Simulation summary

Compound	Space group	System	Theory	Result	measured
pyrite-type FeF₂	-	-	LDA	largest single-site spin moment (m_max) 3.815 Bohr magnetons	FeF2 (P42/mnm): ordered moment 4 μB (for Fe, 23 K)
Ba3MgAg3	P-1	neutral Ba vacancy (7-fold site), 28-atom cell, from the pure elements	r2SCAN	formation energy 1.65 eV	-